Calculated properties

Ni3Cu3Sn2 in Pm, monoclinic was studied in PET-OMat-S (machine-learned potential), where its minimum optical phonon frequency ω_min at the Γ point (imaginary modes negative) equals 86.29 cm⁻¹.

Within DFT-PBE, Ca2Mg4SbBi3 in Cm, monoclinic (on the lattice of Ca2Mg4AsBi3) is found to have an average distance from each atom to its closest neighbor of 2.951 angstrom and a mean Sb-site bond distance (CN = 4) of 2.873 angstrom.

A 2D sheet of CuNiO4 (+1% biaxial strain in its plane) was studied in DFT-r2SCAN, where its vacuum work function equals 8.0 eV.

Ni3IrGe2Si2 in I4mm, tetragonal (-3% uniaxial strain along [110]) was studied in CHGNet 0.3.0 (machine-learned potential), where its V/N equals 13 Å3/atom.